Calculated properties

amorphous InGaZnO4, Ga atom (bonded to 4 O; 2.24 Å from the defect) at an O vacancy holding one H (charge +1; as H on metal; the missing O was bonded to 3 In and 1 Ga; nearest metals In at 2.1 Å, In at 2.2 Å, Ga at 2.3 Å, In at 2.3 Å and Ga at 3.3 Å) by DFT (r2SCAN) (remark: not checked against measurements; a learned potential made the glass; without the cell's charged background, about 0.2 eV higher per unit of positive charge; with the core hole its sign may differ) -> Ga 1s XPS binding energy shift (initial-state approximation) referenced to the mean of all Ga sites in the defect-free film 0.62 eV, initial-state Ga 1s core-level binding energy shift relative to the same atom in the defect-free structure 0.30 eV
bare W(110), F atom (bonded to C; one of 5 alike) of intact adsorbed hexafluoroacetylacetone (enol), coverage 0.88 per nm² by PBEsol ΔSCF on r2SCAN+rVV10 geometries (remark: its lab check passed, but had no case like this) -> BE(F 1s) relative to the Fermi edge with single-line experimental calibration 687.38 eV
gas-phase reaction Pt(CH2CHCH2)2 → Pt + CH2CHCH2CH2CHCH2 by rev-vdW-DF2//PBE0-D3(BJ) (remark: not checked against measurements; spin-orbit coupling is treated only roughly; a ground state's spin is unsure) -> reaction enthalpy Δ_rH at T = 298 K 391.4 kJ/mol
anatase titanium dioxide (No. 141), point defect Ag_Ti by DD-RSH-CAM -> d_min(Ag–O), q = -2 2.07 Å, distance of the Ag atom from the lattice site, charge -2 0.05 Å, d_min(Ag–O), q = -3 2.18 Å, distance of the Ag atom from the lattice site, charge -3 0.01 Å